DFT results

At the r²SCAN+SOC level, a gallium dopant on an aluminum site in tetragonal LaAg6Al2 (P4/mmm, no. 123) (1/8 substitution) shows a density of states N(E) averaged over approximately EF ± 0.4 eV of 0.404 states/eV per atom.

At the rSCAN level, a neutral Si vacancy (site 3 of 6) in SnSi6C4Ge3 (Cm) (42-atom cell) shows a density of states N(E) averaged over approximately EF ± 0.4 eV of 0.136 states/eV per atom.

According to r²SCAN, a nickel dopant on a copper site in cubic HfCu4Al (F-43m, no. 216) (1/16 substitution) has a density of states N(E) averaged over approximately EF ± 0.4 eV of 0.368 states/eV per atom.

According to LDA, a gold dopant on a silicon site in Cr3Si-type Mo3Si (1/8 substitution) has a density of states N(E) averaged over approximately EF ± 0.4 eV of 0.480 states/eV per atom.

According to optPBE-vdW, monoclinic NiNbO4 (C2/m, no. 12) has a density of states N(E) averaged over approximately EF ± 0.4 eV of 0.397 states/eV per atom.

At the PBEsol level, a neutral vacant antimony site in rhombohedral Sc2SbTe (R-3m, no. 166) (periodic cell with 28 atoms) shows a density of states N(E) averaged over approximately EF ± 0.4 eV of 0.584 states/eV per atom.

According to mTASK, an arsenic dopant on an iron site in orthorhombic FeB (Cmcm, no. 63) (1/12 substitution) has a density of states N(E) averaged over approximately EF ± 0.4 eV of 0.445 states/eV per atom, a DOS spin polarization near EF of -30.63 %, a total magnetic moment per cell of 24.62 μB and a maximum local spin moment of 2.464 μB.

According to optPBE-vdW, a platinum dopant on a tantalum site (site 3 of 3) in 4H(a)-TaSe2 (25% Pt doping) has a density of states N(E) averaged over approximately EF ± 0.4 eV of 0.700 states/eV per atom.

At the HSE06 level, trigonal Sr3Cu2Fe2As4 (P-3m1, no. 164) shows a density of states N(E) averaged over approximately EF ± 0.4 eV of 0.155 states/eV per atom, a DOS spin polarization near EF of -40.84 % and a maximum local spin moment of 3.534 μB.

According to HSEsol, tetragonal Mn2Fe4MgZnN2 (I4/mmm, no. 139) has a density of states N(E) averaged over approximately EF ± 0.4 eV of 0.239 states/eV per atom, a DOS spin polarization near EF of -54.51 % and a maximum local spin moment of 3.443 μB.

According to vdW-DF-C09, orthorhombic Ir2SnPb (Amm2, no. 38) has a density of states N(E) averaged over approximately EF ± 0.4 eV of 0.486 states/eV per atom.

According to optPBE-vdW, a bismuth dopant on a tin site (site 3 of 4) in trigonal Sn4Ge11Si (P3m1, no. 156) (1/12 substitution) has a density of states N(E) averaged over approximately EF ± 0.4 eV of 0.194 states/eV per atom.

According to HSE12, a neutral platinum self-interstitial in tetragonal Y2Pt4CuGe3 (P-4m2, no. 115) (periodic cell with 30 atoms) has a density of states N(E) averaged over approximately EF ± 0.4 eV of 0.296 states/eV per atom.

At the HSE06 level, a neutral vacant nickel site in cubic V7Ni (Im-3m, no. 229) (periodic cell with 32 atoms) shows a density of states N(E) averaged over approximately EF ± 0.4 eV of 0.850 states/eV per atom.

According to r²SCAN, tetragonal NbVB (I4/mmm, no. 139) has a density of states N(E) averaged over approximately EF ± 0.4 eV of 0.439 states/eV per atom.

At the LDA level, Zn substituting for Ge in V6GeSb (Pm-3) (1 in 4) shows a density of states N(E) averaged over approximately EF ± 0.4 eV of 1.276 states/eV per atom.